DFT results

V₃Zn₂N [P4₁32] / r2SCAN / number of electrons in occupied 3d states per V atom 4.0 / occupied V 3d band center relative to the Fermi level -2.03 eV / number of electrons in occupied 3d states per Zn atom 9.9 / occupied Zn 3d band center relative to the Fermi level -7.64 eV / number of electrons in occupied 2p states per N atom 4.2 / occupied N 2p band center relative to the Fermi level -5.73 eV